Formula & Space group & Case & Functional & Remark & Result \\
\hline
interstitial Sb impurity in hydrogenated silicon nitride dielectric (amorphous SiN:H, [H] = 20 at.%) & - & charge +2, mean over cells' lowest sites & r²SCAN & the glass is a bond-switching model; the guest binds to a flaw of the glass in some cells & Q$_B$(Sb) 1.19 e; total magnetization 1 μB \\
monoclinic HfO2 & P21/c & Sn on Hf's site next to interstitial N, charge +1, C1 symmetry, atom: the defect's N, with 2 O and 2 Hf as neighbours & r²SCAN & - & Einstein frequency along the stiffest axis (all other atoms fixed) 721 cm-1; middle principal Einstein frequency of the atom with the rest of the lattice held fixed 585 cm-1; lowest principal Einstein frequency of the atom with the rest of the lattice held fixed 509 cm-1 \\
H-passivated Si(100)-(2×1), each dimer atom bonded to one H & - & reaction Si-H* + SiHCl3 → Si-SiHCl2* + HCl (ligand exchange on a hydrogen-ended surface), 1.18 nm² cell & ωB97M-V//r2SCAN+rVV10 with a CCSD(T) cluster correction & not checked against measurements & ΔE‡ (from the adsorbed state) 2.14 eV; ΔE‡ measured from the infinitely separated reactants 1.79 eV; E$_b$,rev referenced to the adsorbed products 1.45 eV; ΔE‡_overall, largest rise from any state to a subsequent one, desorption step included 2.14 eV \\
sigma-3 asymmetric tilt grain boundary (44$\bar{5}$)/($\bar{2}$$\bar{2}$7) with tilt axis [1$\bar{1}$0] in fcc Al & - & - & LAK + Landauer transport & the same calculation in r2SCAN missed its lab check & specific resistance 0.259 fΩ m²; mean probability of electron backscattering into the (44$\bar{5}$) grain for incidence from that grain 25.2 %; mean probability of electron backscattering into the ($\bar{2}$$\bar{2}$7) grain for incidence from that grain 27.8 %; ballistic Landauer conductance per unit area 1.023 ×10¹⁵ S/m² \\
monoclinic P21/c HfO$_2$ with 6.25% cation-site In doping and 1.56% of O sites vacant for charge compensation & - & clamped to the polar phase's (001) plane at 0% biaxial strain, in its own lowest orientation, one quasi-random Hf30In2O63 cell & r2SCAN+rVV10 & not checked against measurements & minimum pseudocubic lattice parameter 5.028 angstrom; pseudocubic lattice parameter b$_{pc}$, with a$_{pc}$ ≤ b$_{pc}$ ≤ c$_{pc}$ 5.232 angstrom; length of the longest pseudocubic cell edge 5.259 angstrom \\
the reaction Ir(acac)3* → Ir(CH3C(O)CC(CH3)O)(acac)2* + H* on Ir(111) precovered with 15.5 Si per nm² & - & 1.61 nm² cell, acac: acetylacetonate & harmonic transition-state theory on optB88-vdW//rev-vdW-DF2 & the same calculation in rev-vdW-DF2 missed its lab check on clean surfaces' barriers; an adsorbed state may be short-lived & 300 °C reverse rate constant per site at unit coverages, log10(k/s⁻¹) -6.0 \\
ZnO & - & manganese-for-zinc substitution, charge +2, spin 3/2, about Cs symmetry, nucleus: Zn with 4 O at 1.94 to 2.13 Å, 3.28 Å from the atom with the most spin, mean of 3 alike & r2SCAN on HSE06 geometries & the isotropic part lacks core polarization & ⁶⁷Zn Fermi contact parameter a 2.66 MHz; b(⁶⁷Zn) (hyperfine convention A∥ = a + 2b) 0.22 MHz \\
bare ruthenium(0001) & - & reaction [C2F3O2]* + Hf(NMe2)4 → NMe2* + [C2F3O2]Hf(NMe2)3* (Hf(NMe2)4 = tetrakis(dimethylamido)hafnium) at a full inhibitor layer of CF3COOH (bound by CF3COOH → C2O2F3* + ½ H2; 6.3 per nm²), less one molecule per cell,, 1.57 nm² cell & r2SCAN+rVV10 & not checked against measurements; from a constrained structure, not a true saddle; the adsorbed precursor is ionized, so this holds only at about one per cell & barrier height measured from the adsorbed state 1.40 eV \\
addition reaction MoOF$_4$ + SiH$_4$ → Mo(SiH$_3$)(OH)F$_4$ in the gas phase & - & - & r2SCAN-D4//ωB97X-D3(BJ) & not checked against measurements; a species has a lower, rearranged form & reaction enthalpy ΔH$_r$ (298 K) 113.2 kJ mol⁻¹ \\
hexagonal wurtzite Al$_{0.75}$Y$_{0.25}$N(0001) slab between the N-terminated (111) surfaces of two TaN electrodes shorted together & - & 8 cation planes thick, ordered alloy with zigzag chains of the rarer cation, rock-salt TaN strained to fit the film, abrupt single-domain model & TASK on r2SCAN+rVV10 geometries & the same calculation in r2SCAN+rVV10 missed its lab check; the electrode is strained by up to 7.8%; an electrode reconstructed; includes any change in the interface's bonding & change in electron barrier height on polarisation reversal (pointing away from the electrode minus towards it) -0.39 eV \\
supported W_3 cluster on θ-TaN(0001) terminated by a complete NH layer at the next N positions & - & unreacted with the surface & GGA-PBEsol & the same calculation in r2SCAN+rVV10 missed its lab check; rests on an intact structure that is metastable against reacting with the surface; an idealized termination & energy of the heaped or upright form less the flat-lying form -3.19 eV \\
gas-phase reaction CoCp(CO)(SMe2) → CoCp(SMe2) + CO & - & - & a collision-limit estimate on r2SCAN-D4//PBE0-D3(BJ) & not checked against measurements; a ground state's spin is unsure & log10 of an upper bound on the high-pressure rate constant in s⁻¹ at 200 °C -2.0; log10 of an upper bound on the high-pressure rate constant in s⁻¹ at 300 °C 1.7; log10 of an upper bound on the high-pressure rate constant in s⁻¹ at 400 °C 4.3 \\
bare C54-TiSi2(001) & - & surface Si atom (bonded to Si and 2 Ti, and to F and Mo of the adsorbate; 0.6 Å above the adsorbate-free surface's top heavy atom) beside intact adsorbed MoF6, coverage 0.64 per nm² & r2SCAN on r2SCAN+rVV10 geometries & the thin slab distorts; the surface is metastable, as it has a lower form; partly dissociated, with a bond stretched by over 18%; at best metastable, as a reacted form is lower; a bond of the surface opens & Si Bader charge (ground state) 0.42 e; Bader charge on core-ionised Si, counting the hole's positive charge -0.15 e \\
V2N & P-31m & Ru on V's site & r²SCAN & - & net Bader charge of ruthenium -0.26 e; local magnetic moment on Ru 0.0 μB; trace of the relaxation volume tensor 1.7 Å3; minimum Ru-N distance 2.00 angstrom \\
Al$_2$O$_3$ layer on the (110) surface of In$_{0.5}$Ga$_{0.5}$As & - & O atom (bonded to 3 Al at 1.71 to 1.85 Å; 5.3 Å into the amorphous Al2O3 from the interface) in a stack & HSE & one small model of the interface; the alloy is an ordered stand-in & IAO-derived net atomic charge q(O) in the ground state -0.91 e \\
NbSi2 & P6422 & (11-20) surface, outer planes as cut: Si2/Nb2Si2/NbSi2/Si2 at depths of 0.0/0.1/1.3/2.4 Å & r2SCAN+rVV10//rev-vdW-DF2 & not checked against measurements & γ$_{surf}$ 2.3 J/m² \\
a-In–Ga–Zn–O with cation ratio In:Ga:Zn = 1:2:1 & - & O atom (bonded to 2 In and 1 Ga at 1.82 to 2.16 Å), defect-free, quenched sample 1 & r2SCAN with semicore states & such values missed their lab check; a learned potential made the glass & ¹⁷O NMR quadrupolar coupling parameter C_Q 4.65 MHz \\
reaction GeH$_4$(g) + SiH$_4$(g) → GeH$_3$SiH$_3$(g) + H$_2$(g) & - & - & PBE0-D3(BJ)//ωB97X-D3(BJ) & not checked against measurements & 298 K activation enthalpy for the singlet channel measured from the separated-reactant asymptote 266.3 kJ mol⁻¹ \\
Mo(110), with half a layer of O in threefold hollows (2×1) & - & surface Mo atom (bonded to 2 O and 10 Mo, and to O and C of the adsorbate; 1.0 Å below the adsorbate-free surface's top heavy atom) beside intact adsorbed Mo(CO)6, coverage 0.89 per nm² & RPBE ΔSCF on r2SCAN+rVV10 geometries & its lab check passed, but had no case like this; at best metastable, as a reacted form is lower & Mo 3d5/2 core-level binding energy relative to E$_F$ (calibrated against one experimental peak) 228.35 eV; Mo 3d5/2 binding energy shift relative to the substrate peak 0.45 eV \\
a-Si$_3$N$_4$ surface bearing 4.3 NH$_2$ groups and 4.3 NH groups per nm² & - & reaction [C4H7O2]* + Ru(EtCp)2 → EtCp* + [C4H7O2]Ru(EtCp) (Ru(EtCp)2 = bis(ethylcyclopentadienyl)ruthenium) at a full inhibitor layer of butanoic acid (bound by nPrCOOH + NH2* → C4H7O2* + NH3; 4.3 per nm²), less one molecule per cell,, 1.16 nm² cell, gas at 10 Pa & transition-state theory on HSE06-D3(BJ)//r2SCAN+rVV10 & not checked against measurements; from a constrained structure, not a true saddle; its edge-sharing tetrahedra may be unusually reactive; one patch of a glass that a learned potential made; the slab has a lower form; with estimated vibrations & log10 of the forward rate constant from the adsorbed state (s⁻¹) at 250 °C -40.7 \\
gas-phase oxidative-addition pathway from RhH(CO)$_3$ + H$_2$O to RhH$_2$(OH)(CO)$_3$ & - & - & transition-state theory with Eckart tunneling on CCSD(T)//ωB97X-D3(BJ) & the same calculation in ωB97M-V missed its lab check on rates; may be far slower at low pressure; its basis overbinds saddles with such heavy atoms, so the barrier is probably too low & common logarithm of the high-pressure limiting rate coefficient in cm³ molecule⁻¹ s⁻¹ at 100 °C -34.6; common logarithm of the high-pressure limiting rate coefficient in cm³ molecule⁻¹ s⁻¹ at 200 °C -30.1; common logarithm of the high-pressure limiting rate coefficient in cm³ molecule⁻¹ s⁻¹ at 300 °C -27.1; common logarithm of the high-pressure limiting rate coefficient in cm³ molecule⁻¹ s⁻¹ at 400 °C -25.0 \\
amorphous InGaZnO4 (cooled at 270 K/ps) & - & O atom (neighbours In at 2.05 Å (which has 5 O), In at 2.08 Å (6 O), In at 2.12 Å (6 O); 3.73 Å from the defect) at an O vacancy (charge 0; the missing O was bonded to 2 In and 1 Ga; nearest metals Ga at 1.1 Å, In at 2.0 Å, In at 3.0 Å, Zn at 3.2 Å and In at 3.6 Å) & r²SCAN & such values missed their lab check; a learned potential made the glass; includes a lasting rearrangement of the glass & ¹⁷O NMR quadrupolar coupling parameter C_Q 3.94 MHz; asymmetry parameter of the nuclear quadrupole interaction 0.42 \\
single Sr atom on unsupported monolayer hexagonal BN with a six-atom ring hole passivated by 6 H, one per rim atom & - & - & RPBE on r2SCAN+rVV10 geometries & the same calculation in r2SCAN+rVV10 missed its lab check & −ΔE$_{ads}$ at the most stable site, relative to the free atom -0.18 eV; energy at the top of the pass-through barrier, relative to the atom far from the sheet 1.93 eV; energy relative to an adatom on the pristine sheet at its deepest site 0.05 eV; transition-state energy of through-layer migration, adatom on the pristine layer as reference 1.80 eV \\
two-atom system of uncharged Co and Ru in free space & - & lowest electronic state found, classical scattering by the repulsive part of the potential, by centre-of-mass energy & scalar-relativistic ωB97M-V & not checked against measurements & transport cross section at 100 eV 3.65 Å²; transport cross section at 300 eV 2.38 Å²; transport cross section at 1000 eV 1.37 Å²; transport cross section at 3000 eV 0.741 Å² \\
gaseous AlH(NEtMe2) & - & name: (ethyldimethylamine)hydridoaluminium & ωB97M-V//ωB97X-D3(BJ) & not checked against measurements; more diffuse functions might bind the anion more; the ion is at best metastable; a dipole-bound anion wouldn't show in this basis & adiabatic electron affinity for forming the anion as weakly bound fragments -0.45 eV \\
KCu$_4$Se$_3$ & P4/mmm & r2SCAN structure & PBEsol + Boltzmann transport with a constant mean free path & not checked against measurements & Δρ$_⊥$/ρ$_0$ (orbital, averaged over three axes, Bλ = 100 T·nm) 1.1 %; Δρ$_⊥$/ρ$_0$ (orbital, averaged over three axes, Bλ = 1000 T·nm) 49 %; orbital magnetoresistance with field parallel to current (average of three axes, B times mean free path = 100 T nm) 0.39 %; orbital magnetoresistance with field parallel to current (average of three axes, B times mean free path = 1000 T nm) 6.5 % \\
Wulff shape of rock salt (Fm-3m) MgO & - & with water at a chemical potential of -1.0 eV from a free molecule's energy at 0 K, built from the faces (100), (110), (210) & r2SCAN+rVV10 & not checked against measurements & area share of the (100) faces 0.0 %; area share of the (110) faces 74 %; area share of the (210) faces 26 % \\
aqueous [ZrCl(OH)4(H2O)]⁻ & - & distorted octahedral, singlet & B3LYP-D4/C-PCM with no outer waters & - & internuclear distance of the Zr–Cl bond 2.668 angstrom; shortest Zr–OH bond length 2.020 angstrom; max. zirconium–hydroxide bond length r(Zr–OH) 2.057 angstrom; d(Zr–OH2) 2.400 angstrom \\
O at the fcc Cu Σ13(431)[$\bar{1}$11] STGB & - & substituting for Cu, 1.02 solute atoms per nm² & PBEsol + Landauer transport & the same calculation in r2SCAN missed its lab check on pure metals' clean boundaries; may not be converged & RA_doped − RA_clean 0.139 fΩ m²; specific resistance 0.280 fΩ m²; average electron reflection coefficient 24.5 %; ballistic Landauer conductance per unit area 0.8751 ×10¹⁵ S/m² \\
surface reaction Al(CH$_3$CH(CH$_2$)CH$_3$)3F(ads) + TaF$_4$(ads) → Al(CH$_3$CH(CH$_2$)CH$_3$)2F(ads) + Ta(CH$_3$CH(CH$_2$)CH$_3$)F$_4$(ads) on Al$_3$Ta(110) with Al termination & - & - & harmonic transition-state theory on optB88-vdW//rev-vdW-DF2 & the same calculation in rev-vdW-DF2 missed its lab check on barriers; the barrier may be too low, as DFT didn't follow the whole path & log₁₀(k$_1$/s⁻¹), forward step, per site with θ = 1 for each adsorbed reactant, T = 200 °C -2.1; log₁₀(k$_1$/s⁻¹), forward step, per site with θ = 1 for each adsorbed reactant, T = 300 °C 0.4; log₁₀(k$_1$/s⁻¹), forward step, per site with θ = 1 for each adsorbed reactant, T = 400 °C 2.1; 300 °C reverse rate constant per site at unit coverages, log10(k/s⁻¹) 1.3 \\
trigonal LiNbO$_3$ & - & tungsten-for-lithium substitution & G0W0 from r2SCAN + r2SCAN relaxation energies & spin-orbit coupling matters here, and is left out; less sure for a partly filled d or f shell; an unsure finite-size correction; the host's gap is unsure; not converged with the cell's size; not checked against measurements & charge-state transition level (5+/4+) referenced to the VBM 3.49 eV \\
TiN(111) covered by 2/3 ML O + 1/3 ML OH, both on the N sites that continue the bulk lattice & - & C atom (in C4HF5, which has no bond to the surface; bonded to 2 C and F) of reacted hexafluorobutadiene (split into C4HF5 (with H from the slab, with no bond to the surface) and HF (with H from the slab, with no bond to the surface)), coverage 1.08 per nm² & r2SCAN ΔSCF on r2SCAN+rVV10 geometries & not checked against measurements; an idealized termination; other products may be lower & initial-state part of the C 1s shift (relative to C bonded to 2 C and F in gaseous C4F6, after adding the adsorbate-free surface's work function) -1.92 eV \\